Computed values

monoclinic In2Ti2O7 (C2/m, no. 12), (001) in-plane biaxial strain of -3% by DFT (PBEsol) -> volume per atom 13.3 A^3/atom